When a (11$\bar{2}$0)-oriented surface of AuSrP [P$\bar{6}$m2] (4.3 Å thick film) is calculated with r²SCAN+SOC, the electron affinity (EA) is 2.67 eV.
We ran DFT (PBEsol) on a Te dopant on a S site (Te$_\text{S}$) (next to 1 Ca and 3 Mo) in Mo$_{6}$CaS$_{8}$ [R$\bar{3}$] (on 1 of 16 sublattice sites) and found that its substitutional energy is 1.72 eV.
We ran DFT-LDA on Zn$_{5}$HgTe$_{6}$ [P$\bar{4}$m2] and found that its theoretical largest energy gap near the Fermi level is 0.691 eV and its theoretical HOMO-LUMO gap is 0.691 eV.
We ran r2SCAN meta-GGA on a Cl dopant on a Se site (Cl$_\text{Se}$) in SnHgCu$_{2}$S$_{3}$Se [Cm] (on 1 of 4 sublattice sites) and found that its unit-cell parameter a is 7.978 Å, its unit cell dimension b is 7.982 Å, its cell parameter along the c axis is 6.793 Å, its mean distance between the dopant and its 4 nearest neighbours is 2.693 Å and its volumetric strain based on volume per atom is 0.588 %.
We ran rVV10 on a (100) surface slab of FeCuSb (approx. thickness 8 Å, Au instead of the outermost Cu) and found that its magnetization M is 0.74 μ_B/atom.
We ran PET-MAD-S 1.6 (machine-learned potential) on AgY$_{5}$Se$_{3}$S [Cm] and found that its volume is 24.0 Å^3/atom.
We ran HLE17 on a (110)-oriented surface of Al$_{2}$IrV [Fm$\bar{3}$m] (6.4 Å thick film) and found that its average DOS within approximately ±0.2 eV of the Fermi level is 0.549 states/eV per atom, its spin polarisation near the Fermi level is 1.45 % and its largest on-site spin moment is 2.937 μB.
When Sc8TiC6 [P1] (far pair) is calculated with N12, the average DOS within approximately ±0.4 eV of the Fermi level is 0.690 states/eV per atom.
We ran rMS-RPBEl on a neutral Ir vacancy (13-fold site) in Ir3Ge [I4/mcm] (32-atom cell, Ir-rich) (remark: doubtful: it includes the strain energy of another functional's geometry) and found that its E$_{f}$ is 1.63 eV.
We ran SevenNet-l3i5 (machine-learned potential) on AlNbZrC [P$\bar{6}$m2] and found that its elastic constant C$_{44}$ is 72.44 GPa, its Poisson's ratio (Hill) is 0.289, its longitudinal sound velocity v$_{l}$ (polycrystalline) is 6.274 km/s, its speed of sound (shear waves, polycrystal) is 3.417 km/s and its elastic-constant Debye temperature T$_{D}$ is 450.6 K.
We ran r2SCAN meta-GGA on Zr substituting for Hf (8-fold site) in Hf5Sn3 [P63/mcm] (1 in 20) and found that its average DOS within approximately ±0.4 eV of the Fermi level is 0.550 states/eV per atom.
We ran HSE06 hybrid DFT on the (11-20) surface of SrIrCuZn [R3m] (4.3 Å film) and found that its electron work function is 3.64 eV.
When InSc$_{8}$S$_{4}$ [I4/m] is calculated with DFT (PBEsol), the average DOS within approximately ±0.4 eV of the Fermi level is 0.664 states/eV per atom.
We ran r²SCAN+SOC on a (100)-oriented surface of orthogersdorffite (nickel arsenide sulfide) (11.2 Å thick film) and found that its electron work function is 5.11 eV.
When the (110) surface of MgY3Pd2CuAl2 [Amm2] (5.7 Å film) is calculated with HSE06 hybrid DFT, the theoretical band gap is 0.00 eV.
We ran HSE06 hybrid DFT on a neutral Zn vacancy (V$_\text{Zn}$) in AlZnPd$_{4}$Zr$_{2}$ [P$\bar{3}$m1] (72 atoms per supercell) and found that its average DOS within approximately ±0.4 eV of the Fermi level is 0.462 states/eV per atom.